First-principles data

[r²SCAN] Bi1 Mg3 Pd4 [R3̄m]: unscreened plasma energy of free electrons = 5.00 eV, least unscreened plasma energy over polarisations = 4.43 eV, lowest plasmon = 11.37 eV, plasmonic quality −ε1/ε2 at 633 nm = 0.73, sunlight absorbed by an opaque piece = 35 %, daylight through a 10 nm film = 37 %
[r²SCAN] SmPtSn [P-62m]: unscreened plasma energy of free electrons = 2.68 eV, least unscreened plasma energy over polarisations = 2.12 eV, lowest plasmon = 13.97 eV, sunlight absorbed by an opaque piece = 48 %, daylight through a 10 nm film = 23 %, width of hyperbolic range = 0.00 eV
[r²SCAN] Hf2CS [R3m]: unscreened plasma energy of free electrons = 1.65 eV, least unscreened plasma energy over polarisations = 1.31 eV, lowest plasmon = 21.54 eV, sunlight absorbed by an opaque piece = 51 %, daylight through a 10 nm film = 36 %, width of hyperbolic range = 0.00 eV
[r²SCAN] In11 Mg3 [Immm]: unscreened plasma energy of free electrons = 6.16 eV, least unscreened plasma energy over polarisations = 4.94 eV, lowest plasmon = 11.03 eV, plasmonic quality −ε1/ε2 at 633 nm = 1.6, sunlight absorbed by an opaque piece = 14 %, daylight through a 10 nm film = 14 %
[r²SCAN] Y4Ir3Cu [P4/mmm]: unscreened plasma energy of free electrons = 4.65 eV, least unscreened plasma energy over polarisations = 4.58 eV, lowest plasmon = 10.88 eV, plasmonic quality −ε1/ε2 at 633 nm = 0.48, sunlight absorbed by an opaque piece = 40 %, daylight through a 10 nm film = 44 %
[r²SCAN] Y6C2AsS3 [C2/m]: unscreened plasma energy of free electrons = 3.22 eV, least unscreened plasma energy over polarisations = 2.89 eV, lowest plasmon = 1.09 eV, width of clear window above plasmon = 0.27 eV, sunlight absorbed by an opaque piece = 68 %, daylight through a 10 nm film = 53 %
[r²SCAN] Au5 Cu4 Pd1 [P4/mmm]: unscreened plasma energy of free electrons = 7.35 eV, least unscreened plasma energy over polarisations = 7.11 eV, plasmonic quality −ε1/ε2 at 633 nm = 1.1, sunlight absorbed by an opaque piece = 25 %, daylight through a 10 nm film = 38 %, width of hyperbolic range = 0.00 eV
[r²SCAN] Ag1 Au1 Pd2 Sc4 [R3̄m]: unscreened plasma energy of free electrons = 5.58 eV, least unscreened plasma energy over polarisations = 5.42 eV, lowest plasmon = 11.66 eV, plasmonic quality −ε1/ε2 at 633 nm = 0.84, sunlight absorbed by an opaque piece = 39 %, daylight through a 10 nm film = 63 %
[r²SCAN] Al1 Cr1 Mn1 Ti1 [F4̄3m]: unscreened plasma energy of free electrons = 1.33 eV, lowest plasmon = 18.43 eV, sunlight absorbed by an opaque piece = 46 %, daylight through a 10 nm film = 19 %, mean interband ε2 from 800 to 2500 nm = 27
[r²SCAN] B2 Ru5 Ta2 W1 [P4/mbm]: unscreened plasma energy of free electrons = 3.53 eV, least unscreened plasma energy over polarisations = 0.85 eV, sunlight absorbed by an opaque piece = 45 %, daylight through a 10 nm film = 13 %, width of hyperbolic range = 0.65 eV, mean interband ε2 from 800 to 2500 nm = 11
[r2SCAN+rVV10] La6Ge2PS3 [C2/m]: unscreened plasma energy of free electrons = 2.74 eV, least unscreened plasma energy over polarisations = 2.61 eV, lowest plasmon = 11.76 eV, sunlight absorbed by an opaque piece = 66 %, daylight through a 10 nm film = 53 %, width of hyperbolic range = 0.00 eV
[r2SCAN+rVV10] Fe1 La3 Sb1 [Pm3̄m]: unscreened plasma energy of free electrons = 4.73 eV, lowest plasmon = 10.20 eV, sunlight absorbed by an opaque piece = 48 %, daylight through a 10 nm film = 24 %, mean interband ε2 from 800 to 2500 nm = 18